Simulation summary

ZrSe₂-supported ZrSSe layer (Se-Zr-S bottom to top) in the registry halfway between AbC AbC and AbC BcA, site letters run upward, cations lowercase and anions uppercase, layers constrained to equal in-plane lattice constants by optB86b-vdW (remark: not checked against measurements; sensitive to the choice of valence shells) → total energy relative to the AbC AbC-stacked bilayer 34.20 meV per unit cell, interlayer distance between facing atomic planes 3.160 Å
0°-aligned CdCl₂-on-HfSe₂ heterobilayer with AbC-BcA stacking order, site letters run upward, cations lowercase and anions uppercase, layers constrained to equal in-plane lattice constants by r2SCAN+rVV10 (remark: not checked against measurements) → total energy relative to the AbC AbC-stacked bilayer 6.51 meV per unit cell, interlayer distance between facing atomic planes 3.155 Å, Δφ (electrostatic potential in vacuum, above minus below) 23.7 mV, interlayer shear mode (SM) frequency for rigid layers 12.8 cm^-1, wavenumber of the rigid-layer breathing mode 29.1 cm^-1, electron transfer between the layers (positive when the upper layer gains electrons) -0.66 ×10¹² cm⁻²
parallel bilayer of CdI2-type ZnI2 midway between AbC AbC and AbC BcA stacking, stacking listed bottom to top, anions in uppercase by rev-vdW-DF2 (remark: not checked against measurements; sensitive to the choice of valence shells) → total energy relative to the AbC AbC-stacked bilayer 17.37 meV per unit cell, interlayer distance between facing atomic planes 3.626 Å
bilayer of BiTeI (Te-Bi-I from the bottom) midway between AbC AbC and AbC BcA stacking, stacking listed bottom to top, anions in uppercase by r2SCAN+rVV10 (remark: not checked against measurements) → total energy relative to the AbC AbC-stacked bilayer 22.31 meV per unit cell, interlayer distance between facing atomic planes 3.463 Å, Δφ (electrostatic potential in vacuum, above minus below) -791.7 mV